orthorhombic Au-Cu compound Au3Cu2 [Fmmm, #69]
functional: r2SCAN+D3(BJ)
density of states within about 0.4 eV of the Fermi energy: 0.272 states/eV per atom

hexagonal Zr5GeSb3 [P6_3/mcm, #193], point defect Bi_Sb, 1 in 12
functional: r²SCAN
density of states within about 0.4 eV of the Fermi energy: 0.454 states/eV per atom